crystal	space group	method	result
ScTeS	Cmcm	PBEsol+SOC	Drude plasma energy 4.0 eV; ⟨v_F²⟩^(1/2) 0.67 ×10⁶ m/s; logarithmic average phonon frequency ω_log 14 meV; α²F(ω)/ω-weighted RMS phonon energy 20 meV; product λ⟨ω²⟩ of electron-phonon coupling strength and mean-square phonon energy 130 meV²; energy below which phonons contribute 50% of the EPC constant λ 16 meV
Ga₂Mo₂C	P6₃/mmc	r2SCAN meta-GGA	Drude plasma frequency in the a direction 4.2 eV; plasma frequency ωp along c 1.4 eV
B11 AgTi	P4/nmm	r2SCAN meta-GGA	Drude plasma frequency in the a direction 4.8 eV; plasma frequency ωp along c 3.5 eV
vanadium aluminum carbide MAX phase	-	r2SCAN meta-GGA	Drude plasma energy 4.1 eV; ⟨v_F²⟩^(1/2) 0.34 ×10⁶ m/s; spin-summed Fermi-level DOS 0.67 per eV per atom; dimensionless electron–phonon coupling (EPC) strength λ 0.35; λtr 0.37; phonon energy ħω where cumulative λtr(ω) reaches λtr/2 34 meV
Ir₂Ni	Immm	PBEsol+SOC	Drude plasma energy 5.7 eV; ⟨v_F²⟩^(1/2) 0.40 ×10⁶ m/s; logarithmic average phonon frequency ω_log 19 meV; α²F(ω)/ω-weighted RMS phonon energy 20 meV; product λ⟨ω²⟩ of electron-phonon coupling strength and mean-square phonon energy 140 meV²; energy below which phonons contribute 50% of the EPC constant λ 19 meV
InSc₈S₄	I4/m	r2SCAN meta-GGA	Drude plasma frequency in the a direction 1.6 eV; plasma frequency ωp along c 2.6 eV
Heusler SnZrNi₂	-	r2SCAN meta-GGA	Drude plasma energy 4.0 eV; ⟨v_F²⟩^(1/2) 0.44 ×10⁶ m/s; spin-summed Fermi-level DOS 0.49 per eV per atom; dimensionless electron–phonon coupling (EPC) strength λ 0.75; λtr 0.79; phonon energy ħω where cumulative λtr(ω) reaches λtr/2 7.7 meV
Ti₂HfN₃	Immm	r2SCAN meta-GGA	Drude plasma energy 7.0 eV; ⟨v_F²⟩^(1/2) 0.70 ×10⁶ m/s; logarithmic average phonon frequency ω_log 27 meV; α²F(ω)/ω-weighted RMS phonon energy 36 meV; product λ⟨ω²⟩ of electron-phonon coupling strength and mean-square phonon energy 1100 meV²; energy below which phonons contribute 50% of the EPC constant λ 25 meV
GaPt₅Ti	P4/mmm	r2SCAN meta-GGA	Drude plasma frequency in the a direction 4.5 eV; plasma frequency ωp along c 3.1 eV
AlNiYb	P6̄2m	r2SCAN meta-GGA	Drude plasma energy 3.1 eV; ⟨v_F²⟩^(1/2) 0.23 ×10⁶ m/s; logarithmic average phonon frequency ω_log 15 meV; α²F(ω)/ω-weighted RMS phonon energy 18 meV; product λ⟨ω²⟩ of electron-phonon coupling strength and mean-square phonon energy 120 meV²; energy below which phonons contribute 50% of the EPC constant λ 16 meV
W3Mo	Immm	r2SCAN meta-GGA	Drude plasma energy 7.5 eV; ⟨v_F²⟩^(1/2) 0.91 ×10⁶ m/s; logarithmic average phonon frequency ω_log 20 meV; α²F(ω)/ω-weighted RMS phonon energy 22 meV; product λ⟨ω²⟩ of electron-phonon coupling strength and mean-square phonon energy 140 meV²; energy below which phonons contribute 50% of the EPC constant λ 21 meV
CuMnBaAs₂	I4̄m2	DFT (PBEsol)	majority-spin plasma energy 3.0 eV; density of states at the Fermi energy in the majority spin channel 0.26 per eV per atom; λ (majority spin) 0.53; transport EPC parameter in the majority spin channel 0.54; minority-spin plasma energy 1.1 eV; minority-spin density of states at the Fermi level 0.12 per eV per atom
Ru₂LaPN	Cmcm	r2SCAN meta-GGA	Drude plasma energy 3.7 eV; ⟨v_F²⟩^(1/2) 0.36 ×10⁶ m/s; spin-summed Fermi-level DOS 0.61 per eV per atom; dimensionless electron–phonon coupling (EPC) strength λ 0.85; λtr 0.86; phonon energy ħω where cumulative λtr(ω) reaches λtr/2 15 meV
PtSc₂	Pnma	PBEsol+SOC	Drude plasma frequency in the a direction 1.5 eV; Drude plasma frequency along b 2.1 eV; plasma frequency ωp along c 1.8 eV
NiYB₄	I4/mmm	r2SCAN meta-GGA	Drude plasma frequency in the a direction 2.7 eV; plasma frequency ωp along c 2.9 eV
Zn₁₁Sr	I4₁/amd	r2SCAN meta-GGA	Drude plasma energy 4.2 eV; ⟨v_F²⟩^(1/2) 0.81 ×10⁶ m/s; logarithmic average phonon frequency ω_log 14 meV; α²F(ω)/ω-weighted RMS phonon energy 16 meV; product λ⟨ω²⟩ of electron-phonon coupling strength and mean-square phonon energy 64 meV²; energy below which phonons contribute 50% of the EPC constant λ 14 meV
Ca3LaMg8	R3m	r2SCAN meta-GGA	Drude plasma frequency in the a direction 3.2 eV; plasma frequency ωp along c 3.0 eV
m-Ni₄B₃	-	DFT (PBEsol)	Drude plasma energy 2.9 eV; ⟨v_F²⟩^(1/2) 0.25 ×10⁶ m/s; spin-summed Fermi-level DOS 0.44 per eV per atom; dimensionless electron–phonon coupling (EPC) strength λ 0.31; λtr 0.30; phonon energy ħω where cumulative λtr(ω) reaches λtr/2 25 meV
Zr2Ag	I4/mmm	r2SCAN meta-GGA	Drude plasma energy 3.9 eV; ⟨v_F²⟩^(1/2) 0.48 ×10⁶ m/s; spin-summed Fermi-level DOS 0.52 per eV per atom; dimensionless electron–phonon coupling (EPC) strength λ 0.35; λtr 0.35; phonon energy ħω where cumulative λtr(ω) reaches λtr/2 11 meV
La3SnO	Pm-3m	r2SCAN meta-GGA	Drude plasma energy 4.7 eV; ⟨v_F²⟩^(1/2) 0.50 ×10⁶ m/s; logarithmic average phonon frequency ω_log 11 meV; α²F(ω)/ω-weighted RMS phonon energy 16 meV; product λ⟨ω²⟩ of electron-phonon coupling strength and mean-square phonon energy 190 meV²; energy below which phonons contribute 50% of the EPC constant λ 11 meV
ZnFe₂	P3̄m1	DFT (PBEsol)	majority-spin plasma energy 4.5 eV; density of states at the Fermi energy in the majority spin channel 0.35 per eV per atom; λ (majority spin) 0.22; transport EPC parameter in the majority spin channel 0.22; minority-spin plasma energy 2.2 eV; minority-spin density of states at the Fermi level 0.11 per eV per atom
Rh₃YC	Pm3̄m	r2SCAN meta-GGA	Drude plasma energy 2.0 eV; ⟨v_F²⟩^(1/2) 0.47 ×10⁶ m/s; logarithmic average phonon frequency ω_log 16 meV; α²F(ω)/ω-weighted RMS phonon energy 25 meV; product λ⟨ω²⟩ of electron-phonon coupling strength and mean-square phonon energy 78 meV²; energy below which phonons contribute 50% of the EPC constant λ 16 meV
Nb2AuSn	I4/mmm	r2SCAN meta-GGA	Drude plasma energy 4.6 eV; ⟨v_F²⟩^(1/2) 0.71 ×10⁶ m/s; logarithmic average phonon frequency ω_log 15 meV; α²F(ω)/ω-weighted RMS phonon energy 18 meV; product λ⟨ω²⟩ of electron-phonon coupling strength and mean-square phonon energy 79 meV²; energy below which phonons contribute 50% of the EPC constant λ 16 meV
AuRh₂La₂	Cmmm	r2SCAN meta-GGA	Drude plasma energy 3.8 eV; ⟨v_F²⟩^(1/2) 0.51 ×10⁶ m/s; spin-summed Fermi-level DOS 0.51 per eV per atom; dimensionless electron–phonon coupling (EPC) strength λ 0.66; λtr 0.64; phonon energy ħω where cumulative λtr(ω) reaches λtr/2 6.1 meV
Ir2P	Fm-3m	PBEsol+SOC	Drude plasma energy 7.2 eV; ⟨v_F²⟩^(1/2) 0.86 ×10⁶ m/s; logarithmic average phonon frequency ω_log 16 meV; α²F(ω)/ω-weighted RMS phonon energy 24 meV; product λ⟨ω²⟩ of electron-phonon coupling strength and mean-square phonon energy 170 meV²; energy below which phonons contribute 50% of the EPC constant λ 17 meV
VW2Mo	F-43m	PBEsol+SOC	Drude plasma energy 6.9 eV; ⟨v_F²⟩^(1/2) 0.78 ×10⁶ m/s; logarithmic average phonon frequency ω_log 23 meV; α²F(ω)/ω-weighted RMS phonon energy 26 meV; product λ⟨ω²⟩ of electron-phonon coupling strength and mean-square phonon energy 140 meV²; energy below which phonons contribute 50% of the EPC constant λ 24 meV
Ti₃N	P6₃22	r2SCAN meta-GGA	Drude plasma frequency in the a direction 1.3 eV; plasma frequency ωp along c 2.6 eV
ZrTe₄	P4/mcc	PBEsol+SOC	Drude plasma energy 2.2 eV; ⟨v_F²⟩^(1/2) 0.44 ×10⁶ m/s; logarithmic average phonon frequency ω_log 11 meV; α²F(ω)/ω-weighted RMS phonon energy 14 meV; product λ⟨ω²⟩ of electron-phonon coupling strength and mean-square phonon energy 53 meV²; energy below which phonons contribute 50% of the EPC constant λ 13 meV
La8GeAs3Se4	R-3m	r2SCAN meta-GGA	Drude plasma energy 3.7 eV; ⟨v_F²⟩^(1/2) 0.68 ×10⁶ m/s; spin-summed Fermi-level DOS 0.34 per eV per atom; dimensionless electron–phonon coupling (EPC) strength λ 0.23; λtr 0.27; phonon energy ħω where cumulative λtr(ω) reaches λtr/2 15 meV
MoW₆Nb	P4/mmm	PBEsol+SOC	Drude plasma energy 6.2 eV; ⟨v_F²⟩^(1/2) 0.77 ×10⁶ m/s; logarithmic average phonon frequency ω_log 20 meV; α²F(ω)/ω-weighted RMS phonon energy 22 meV; product λ⟨ω²⟩ of electron-phonon coupling strength and mean-square phonon energy 110 meV²; energy below which phonons contribute 50% of the EPC constant λ 21 meV
B2 ruthenium monosilicide	-	r2SCAN meta-GGA	Drude plasma energy 5.7 eV; ⟨v_F²⟩^(1/2) 1.18 ×10⁶ m/s; spin-summed Fermi-level DOS 0.11 per eV per atom; dimensionless electron–phonon coupling (EPC) strength λ 0.15; λtr 0.16; phonon energy ħω where cumulative λtr(ω) reaches λtr/2 17 meV
GaZn₄Rh₅	P4/mmm	r2SCAN meta-GGA	Drude plasma frequency in the a direction 6.7 eV; plasma frequency ωp along c 5.5 eV